Calculated properties

At the HSE06 + Boltzmann transport with a constant relaxation time level, tetragonal barium ruthenium phosphide BaRu₂P₂ (I4/mmm, tetragonal) (r2SCAN-optimized geometry) (remark: the same calculation in r2SCAN missed its lab check on Hall coefficients for a constant mean free path) shows an ordinary Hall coefficient for B ∥ a and ω_cτ ≪ 1 at 295 K (R_H < 0 for electrons) of 5.25 ×10⁻¹⁰ m³/C, a normal Hall coefficient at 295 K in a weak magnetic field parallel to c (negative for n-type conduction) of -10.8 ×10⁻¹⁰ m³/C and an ordinary ⟨R_H⟩ (295 K, B → 0, orientation average) of -0.088 ×10⁻¹⁰ m³/C.
According to LAK + Boltzmann transport with a constant mean free path, tetragonal Ba-Mg-Sn compound BaMg₂Sn₂ (P4/nmm, tetragonal) (r2SCAN-optimized geometry) (remark: the same calculation in r2SCAN missed its lab check; a component's sign depends on the scattering that is assumed; may not be converged; so anisotropic that a polycrystal's value can lie far from the mean) has an ordinary Hall coefficient for B ∥ a and ω_cτ ≪ 1 at 295 K (R_H < 0 for electrons) of -3.19 ×10⁻¹⁰ m³/C, a normal Hall coefficient at 295 K in a weak magnetic field parallel to c (negative for n-type conduction) of 4.42 ×10⁻¹⁰ m³/C and an ordinary ⟨R_H⟩ (295 K, B → 0, orientation average) of -0.655 ×10⁻¹⁰ m³/C.
At the PBEsol + Boltzmann transport with electron-phonon scattering level, hexagonal La-Cu compound LaCu₂ (P6/mmm, hexagonal) (remark: the same calculation in r2SCAN missed its lab check on Hall coefficients for a constant mean free path) shows an ordinary Hall coefficient for B ∥ a and ω_cτ ≪ 1 at 295 K (R_H < 0 for electrons) of -0.774 ×10⁻¹⁰ m³/C, a normal Hall coefficient at 295 K in a weak magnetic field parallel to c (negative for n-type conduction) of -0.910 ×10⁻¹⁰ m³/C, an ordinary ⟨R_H⟩ (295 K, B → 0, orientation average) of -0.819 ×10⁻¹⁰ m³/C and a phonon-limited Hall mobility at 295 K from direction-averaged transport coefficients of 4.7 cm2/V·s.
According to HSE06 + Boltzmann transport with a constant relaxation time, cubic Pt-Ga compound Pt₃Ga₇ (Im3̄m, cubic) (r2SCAN-optimized geometry) (remark: the same calculation in r2SCAN missed its lab check on Hall coefficients for a constant mean free path; the mean Hall coefficient's sign depends on the scattering that is assumed) has a 295 K ordinary Hall coeff. (low field, − for electrons, + for holes) of -0.261 ×10⁻¹⁰ m³/C.
According to RPBE + Boltzmann transport with electron-phonon scattering, WC-type TaN (remark: the same calculation in r2SCAN missed its lab check on Hall coefficients for a constant mean free path) has an ordinary Hall coefficient for B ∥ a and ω_cτ ≪ 1 at 295 K (R_H < 0 for electrons) of 401 ×10⁻¹⁰ m³/C, a normal Hall coefficient at 295 K in a weak magnetic field parallel to c (negative for n-type conduction) of 355 ×10⁻¹⁰ m³/C, an ordinary ⟨R_H⟩ (295 K, B → 0, orientation average) of 386 ×10⁻¹⁰ m³/C and a phonon-limited Hall mobility at 295 K from direction-averaged transport coefficients of 1200 cm2/V·s.
At the r²SCAN + Boltzmann transport with a constant mean free path level, tetragonal Mg-Al compound MgAl₂ (I4₁/amd, tetragonal) (r2SCAN-optimized geometry) (remark: this method missed its lab check; the bands' parts of the mean Hall coefficient nearly cancel, so unequal scattering could change even its sign) shows an ordinary Hall coefficient for B ∥ a and ω_cτ ≪ 1 at 295 K (R_H < 0 for electrons) of 0.060 ×10⁻¹⁰ m³/C, a normal Hall coefficient at 295 K in a weak magnetic field parallel to c (negative for n-type conduction) of -0.633 ×10⁻¹⁰ m³/C and an ordinary ⟨R_H⟩ (295 K, B → 0, orientation average) of -0.171 ×10⁻¹⁰ m³/C.
At the PBEsol + Boltzmann transport with a constant mean free path level, orthorhombic molybdenum nickel boride Mo₃NiB₃ (Cmcm, orthorhombic) (r2SCAN-optimized geometry with lattice parameters a < b < c) (remark: the same calculation in r2SCAN missed its lab check) shows an ordinary Hall coefficient for B ∥ a and ω_cτ ≪ 1 at 295 K (R_H < 0 for electrons) of -2.49 ×10⁻¹⁰ m³/C, a 295 K ordinary Hall coeff. (low field, B along b, − for electrons, + for holes) of -0.525 ×10⁻¹⁰ m³/C, a normal Hall coefficient at 295 K in a weak magnetic field parallel to c (negative for n-type conduction) of -3.05 ×10⁻¹⁰ m³/C and an ordinary ⟨R_H⟩ (295 K, B → 0, orientation average) of -2.02 ×10⁻¹⁰ m³/C.
According to r²SCAN + spin-orbit coupling + Boltzmann transport with a constant mean free path, hexagonal strontium palladium arsenide SrPdAs (P6₃/mmc, hexagonal) (r2SCAN-optimized geometry) (remark: the same calculation in r2SCAN missed its lab check; so anisotropic that a polycrystal's value can lie far from the mean) has an ordinary Hall coefficient for B ∥ a and ω_cτ ≪ 1 at 295 K (R_H < 0 for electrons) of 9.09 ×10⁻¹⁰ m³/C, a normal Hall coefficient at 295 K in a weak magnetic field parallel to c (negative for n-type conduction) of 4.87 ×10⁻¹⁰ m³/C and an ordinary ⟨R_H⟩ (295 K, B → 0, orientation average) of 7.68 ×10⁻¹⁰ m³/C.
According to PBEsol + Boltzmann transport with a constant mean free path, cubic NiSbSe (P2₁3, cubic) (r2SCAN-optimized geometry) (remark: the same calculation in r2SCAN missed its lab check; the mean Hall coefficient's sign depends on the scattering that is assumed) has a 295 K ordinary Hall coeff. (low field, − for electrons, + for holes) of 3.15 ×10⁻¹⁰ m³/C.
At the r²SCAN + spin-orbit coupling + Boltzmann transport with a constant relaxation time level, NiAs-type RhTe (r2SCAN-optimized geometry) (remark: the same calculation in r2SCAN missed its lab check on Hall coefficients for a constant mean free path; the mean Hall coefficient's sign depends on the scattering that is assumed) shows an ordinary Hall coefficient for B ∥ a and ω_cτ ≪ 1 at 295 K (R_H < 0 for electrons) of 1.00 ×10⁻¹⁰ m³/C, a normal Hall coefficient at 295 K in a weak magnetic field parallel to c (negative for n-type conduction) of -1.42 ×10⁻¹⁰ m³/C and an ordinary ⟨R_H⟩ (295 K, B → 0, orientation average) of 0.194 ×10⁻¹⁰ m³/C.
At the LAK + Boltzmann transport with a constant mean free path level, orthorhombic zirconium palladium phosphide Zr₅Pd₉P₇ (Amm2, orthorhombic) (geometry optimized at the r²SCAN level, axis convention a < c < b) (remark: the same calculation in r2SCAN missed its lab check; a component's sign depends on the scattering that is assumed) shows an ordinary Hall coefficient for B ∥ a and ω_cτ ≪ 1 at 295 K (R_H < 0 for electrons) of 3.22 ×10⁻¹⁰ m³/C, a 295 K ordinary Hall coeff. (low field, B along b, − for electrons, + for holes) of -1.85 ×10⁻¹⁰ m³/C, a normal Hall coefficient at 295 K in a weak magnetic field parallel to c (negative for n-type conduction) of 38.4 ×10⁻¹⁰ m³/C and an ordinary ⟨R_H⟩ (295 K, B → 0, orientation average) of 13.2 ×10⁻¹⁰ m³/C.
According to PBEsol + Boltzmann transport with a constant relaxation time, orthorhombic Mg-In compound Mg₅In₂ (Ibam, orthorhombic) (after r2SCAN structural relaxation, unit cell with c < a < b) (remark: the same calculation in r2SCAN missed its lab check on Hall coefficients for a constant mean free path) has an ordinary Hall coefficient for B ∥ a and ω_cτ ≪ 1 at 295 K (R_H < 0 for electrons) of -1.38 ×10⁻¹⁰ m³/C, a 295 K ordinary Hall coeff. (low field, B along b, − for electrons, + for holes) of -1.56 ×10⁻¹⁰ m³/C, a normal Hall coefficient at 295 K in a weak magnetic field parallel to c (negative for n-type conduction) of -0.580 ×10⁻¹⁰ m³/C and an ordinary ⟨R_H⟩ (295 K, B → 0, orientation average) of -1.17 ×10⁻¹⁰ m³/C.
According to r²SCAN + Boltzmann transport with a constant mean free path, rhombohedral Cs-Au-Sn compound Cs₄Au₇Sn₂ (R3̄m, rhombohedral) (r2SCAN-optimized geometry) (remark: this method missed its lab check; a component's sign depends on the scattering that is assumed) has an ordinary Hall coefficient for B ∥ a and ω_cτ ≪ 1 at 295 K (R_H < 0 for electrons) of 0.711 ×10⁻¹⁰ m³/C, a normal Hall coefficient at 295 K in a weak magnetic field parallel to c (negative for n-type conduction) of -36.1 ×10⁻¹⁰ m³/C and an ordinary ⟨R_H⟩ (295 K, B → 0, orientation average) of -11.6 ×10⁻¹⁰ m³/C.
At the LAK + Boltzmann transport with a constant relaxation time level, orthorhombic yttrium copper germanide Y₂CuGe₆ (Amm2, orthorhombic) (relaxed using the r2SCAN functional, b the shortest axis and c the longest) (remark: the same calculation in r2SCAN missed its lab check on Hall coefficients for a constant mean free path) shows an ordinary Hall coefficient for B ∥ a and ω_cτ ≪ 1 at 295 K (R_H < 0 for electrons) of 2.81 ×10⁻¹⁰ m³/C, a 295 K ordinary Hall coeff. (low field, B along b, − for electrons, + for holes) of 8.43 ×10⁻¹⁰ m³/C, a normal Hall coefficient at 295 K in a weak magnetic field parallel to c (negative for n-type conduction) of 1.63 ×10⁻¹⁰ m³/C and an ordinary ⟨R_H⟩ (295 K, B → 0, orientation average) of 4.29 ×10⁻¹⁰ m³/C.
According to PBEsol + Boltzmann transport with a constant relaxation time, Al2Ti (Cmmm) (r2SCAN structure, axes a < c < b) (remark: the same calculation in r2SCAN missed its lab check on Hall coefficients for a constant mean free path) has an ordinary Hall coefficient for B ∥ a and ω_cτ ≪ 1 at 295 K (R_H < 0 for electrons) of -6.80 ×10⁻¹⁰ m³/C, a 295 K ordinary Hall coeff. (low field, B along b, − for electrons, + for holes) of -3.14 ×10⁻¹⁰ m³/C, a normal Hall coefficient at 295 K in a weak magnetic field parallel to c (negative for n-type conduction) of 0.357 ×10⁻¹⁰ m³/C and an ordinary ⟨R_H⟩ (295 K, B → 0, orientation average) of -3.19 ×10⁻¹⁰ m³/C.
According to LAK + Boltzmann transport with a constant mean free path, CdI2-type HfTe₂ (r2SCAN-optimized geometry) (remark: the same calculation in r2SCAN missed its lab check; without dispersion, so weakly bound layers or chains may lie too far apart; its Fermi surface is small, so slight doping could change this greatly; it has a gap, or nearly one, in some functional, so may be no metal; the lattice has imaginary phonons at 295 K in one or more functionals; the mean Hall coefficient's sign depends on the scattering that is assumed; so anisotropic that a polycrystal's value can lie far from the mean) has an ordinary Hall coefficient for B ∥ a and ω_cτ ≪ 1 at 295 K (R_H < 0 for electrons) of -658 ×10⁻¹⁰ m³/C, a normal Hall coefficient at 295 K in a weak magnetic field parallel to c (negative for n-type conduction) of 601 ×10⁻¹⁰ m³/C and an ordinary ⟨R_H⟩ (295 K, B → 0, orientation average) of -238 ×10⁻¹⁰ m³/C.
At the r²SCAN + Boltzmann transport with a constant relaxation time level, CaGa4 (I4/mmm) (r2SCAN structure) (remark: this method missed its lab check on Hall coefficients for a constant mean free path; so anisotropic that a polycrystal's value can lie far from the mean) shows an ordinary Hall coefficient for B ∥ a and ω_cτ ≪ 1 at 295 K (R_H < 0 for electrons) of 1.78 ×10⁻¹⁰ m³/C, a normal Hall coefficient at 295 K in a weak magnetic field parallel to c (negative for n-type conduction) of 4.81 ×10⁻¹⁰ m³/C and an ordinary ⟨R_H⟩ (295 K, B → 0, orientation average) of 2.79 ×10⁻¹⁰ m³/C.
At the PBEsol + Boltzmann transport with a constant mean free path level, YRh3B2 (P6/mmm) (r2SCAN structure) (remark: the same calculation in r2SCAN missed its lab check; a component's sign depends on the scattering that is assumed; so anisotropic that a polycrystal's value can lie far from the mean) shows an ordinary Hall coefficient for B ∥ a and ω_cτ ≪ 1 at 295 K (R_H < 0 for electrons) of 1.35 ×10⁻¹⁰ m³/C, a normal Hall coefficient at 295 K in a weak magnetic field parallel to c (negative for n-type conduction) of -0.155 ×10⁻¹⁰ m³/C and an ordinary ⟨R_H⟩ (295 K, B → 0, orientation average) of 0.846 ×10⁻¹⁰ m³/C.
According to LAK + Boltzmann transport with a constant mean free path, monoclinic scandium nickel silicide Sc₃NiSi₃ (C2/m, monoclinic) (relaxed using the r2SCAN functional, b the shortest axis and c the longest) (remark: the same calculation in r2SCAN missed its lab check) has an ordinary ⟨R_H⟩ (295 K, B → 0, orientation average) of 3.95 ×10⁻¹⁰ m³/C.
According to r²SCAN + spin-orbit coupling + Boltzmann transport with a constant mean free path, cubic Pt-Ag compound PtAg₃ (Pm3̄m, cubic) (r2SCAN-optimized geometry) (remark: the same calculation in r2SCAN missed its lab check) has a 295 K ordinary Hall coeff. (low field, − for electrons, + for holes) of -1.78 ×10⁻¹⁰ m³/C.
According to r²SCAN + spin-orbit coupling + Boltzmann transport with a constant mean free path, hexagonal Zr-Ni-Al compound ZrNiAl (P6̄2m, hexagonal) (r2SCAN-optimized geometry) (remark: the same calculation in r2SCAN missed its lab check; so anisotropic that a polycrystal's value can lie far from the mean) has an ordinary Hall coefficient for B ∥ a and ω_cτ ≪ 1 at 295 K (R_H < 0 for electrons) of -0.803 ×10⁻¹⁰ m³/C, a normal Hall coefficient at 295 K in a weak magnetic field parallel to c (negative for n-type conduction) of 72.3 ×10⁻¹⁰ m³/C and an ordinary ⟨R_H⟩ (295 K, B → 0, orientation average) of 23.6 ×10⁻¹⁰ m³/C.
At the PBEsol + Boltzmann transport with a constant mean free path level, Hf2CoP (P21/m) (r2SCAN structure, axes b < a < c) (remark: the same calculation in r2SCAN missed its lab check) shows an ordinary ⟨R_H⟩ (295 K, B → 0, orientation average) of 0.509 ×10⁻¹⁰ m³/C.
According to r²SCAN + spin-orbit coupling + Boltzmann transport with a constant mean free path, YNiGe3 (Cmmm) (r2SCAN structure, axes a < c < b) (remark: the same calculation in r2SCAN missed its lab check; a component's sign depends on the scattering that is assumed; so anisotropic that a polycrystal's value can lie far from the mean) has an ordinary Hall coefficient for B ∥ a and ω_cτ ≪ 1 at 295 K (R_H < 0 for electrons) of -0.042 ×10⁻¹⁰ m³/C, a 295 K ordinary Hall coeff. (low field, B along b, − for electrons, + for holes) of 4.87 ×10⁻¹⁰ m³/C, a normal Hall coefficient at 295 K in a weak magnetic field parallel to c (negative for n-type conduction) of -3.14 ×10⁻¹⁰ m³/C and an ordinary ⟨R_H⟩ (295 K, B → 0, orientation average) of 0.562 ×10⁻¹⁰ m³/C.
At the LAK + Boltzmann transport with a constant mean free path level, monoclinic Pd-Ga compound Pd₇Ga₃ (C2/m, monoclinic) (r2SCAN-relaxed structure, b < c < a) (remark: the same calculation in r2SCAN missed its lab check; so anisotropic that a polycrystal's value can lie far from the mean) shows an ordinary ⟨R_H⟩ (295 K, B → 0, orientation average) of 0.407 ×10⁻¹⁰ m³/C.
At the r²SCAN + spin-orbit coupling + Boltzmann transport with a constant mean free path level, rock-salt ZrN (Fm-3m) (r2SCAN structure) (remark: the same calculation in r2SCAN missed its lab check) shows a 295 K ordinary Hall coeff. (low field, − for electrons, + for holes) of -1.22 ×10⁻¹⁰ m³/C.
At the HSE06 + Boltzmann transport with a constant mean free path level, B2 ScRh (Pm-3m) (r2SCAN structure) (remark: the same calculation in r2SCAN missed its lab check) shows a 295 K ordinary Hall coeff. (low field, − for electrons, + for holes) of 1.96 ×10⁻¹⁰ m³/C.
According to HSE06 + Boltzmann transport with a constant relaxation time, orthorhombic hafnium cobalt arsenide HfCoAs (Pnma, orthorhombic) (relaxed using the r2SCAN functional, b the shortest axis and c the longest) (remark: the same calculation in r2SCAN missed its lab check on Hall coefficients for a constant mean free path; its Fermi surface is small, so slight doping could change this greatly) has an ordinary Hall coefficient for B ∥ a and ω_cτ ≪ 1 at 295 K (R_H < 0 for electrons) of -407 ×10⁻¹⁰ m³/C, a 295 K ordinary Hall coeff. (low field, B along b, − for electrons, + for holes) of -5.67 ×10⁻¹⁰ m³/C, a normal Hall coefficient at 295 K in a weak magnetic field parallel to c (negative for n-type conduction) of 276 ×10⁻¹⁰ m³/C and an ordinary ⟨R_H⟩ (295 K, B → 0, orientation average) of -45.5 ×10⁻¹⁰ m³/C.
At the LAK + Boltzmann transport with a constant relaxation time level, orthorhombic La-Rh-In compound LaRhIn₂ (Cmcm, orthorhombic) (geometry optimized at the r²SCAN level, axis convention a < c < b) (remark: the same calculation in r2SCAN missed its lab check on Hall coefficients for a constant mean free path) shows an ordinary Hall coefficient for B ∥ a and ω_cτ ≪ 1 at 295 K (R_H < 0 for electrons) of -1.58 ×10⁻¹⁰ m³/C, a 295 K ordinary Hall coeff. (low field, B along b, − for electrons, + for holes) of 7.83 ×10⁻¹⁰ m³/C, a normal Hall coefficient at 295 K in a weak magnetic field parallel to c (negative for n-type conduction) of 1.59 ×10⁻¹⁰ m³/C and an ordinary ⟨R_H⟩ (295 K, B → 0, orientation average) of 2.62 ×10⁻¹⁰ m³/C.
According to r²SCAN + Boltzmann transport with a constant mean free path, beta-Ca (r2SCAN-optimized geometry) (remark: this method missed its lab check; the lattice has imaginary phonons at 295 K in one or more functionals; the bands' parts of the mean Hall coefficient nearly cancel, so unequal scattering could change even its sign) has a 295 K ordinary Hall coeff. (low field, − for electrons, + for holes) of -1.30 ×10⁻¹⁰ m³/C.
According to HSE06 + Boltzmann transport with a constant mean free path, LiGe (I41/amd) (r2SCAN structure) (remark: the same calculation in r2SCAN missed its lab check) has an ordinary Hall coefficient for B ∥ a and ω_cτ ≪ 1 at 295 K (R_H < 0 for electrons) of 7.05 ×10⁻¹⁰ m³/C, a normal Hall coefficient at 295 K in a weak magnetic field parallel to c (negative for n-type conduction) of 1.39 ×10⁻¹⁰ m³/C and an ordinary ⟨R_H⟩ (295 K, B → 0, orientation average) of 5.16 ×10⁻¹⁰ m³/C.
According to HSE06 + Boltzmann transport with a constant mean free path, orthorhombic molybdenum nickel phosphide Mo₂Ni₆P₃ (Pmmn, orthorhombic) (geometry optimized at the r²SCAN level, axis convention a < c < b) (remark: the same calculation in r2SCAN missed its lab check) has an ordinary Hall coefficient for B ∥ a and ω_cτ ≪ 1 at 295 K (R_H < 0 for electrons) of 5.06 ×10⁻¹⁰ m³/C, a 295 K ordinary Hall coeff. (low field, B along b, − for electrons, + for holes) of 5.90 ×10⁻¹⁰ m³/C, a normal Hall coefficient at 295 K in a weak magnetic field parallel to c (negative for n-type conduction) of 6.28 ×10⁻¹⁰ m³/C and an ordinary ⟨R_H⟩ (295 K, B → 0, orientation average) of 5.74 ×10⁻¹⁰ m³/C.
At the PBEsol + Boltzmann transport with a constant mean free path level, La4As3 (I-43d) (r2SCAN structure) (remark: the same calculation in r2SCAN missed its lab check; without dispersion, so weakly bound layers or chains may lie too far apart; the mean Hall coefficient's sign depends on the scattering that is assumed) shows a 295 K ordinary Hall coeff. (low field, − for electrons, + for holes) of -0.985 ×10⁻¹⁰ m³/C.